{"compound": "Ni2InSeS2", "space_group": "Cc", "method": "DFT-r2SCAN", "NN Ni–S separation [Å]": 2.21, "NN Ni–Se separation [Å]": 2.37, "NN In–S separation [Å]": 2.49}